At the ωB97X-D3(BJ) level, gaseous V(SiH3)Cl3⁻ (triplet, anion of: trichloro(silyl)vanadium) shows a V–Si distance of 2.496 Å, a V–Cl distance (center to ligand) of 2.239 Å, a θ_min(Cl–V–Cl) of 114 deg, a maximum Cl–V–Cl valence angle of 115 deg and an angle subtended at V by Cl and Si of 104 deg.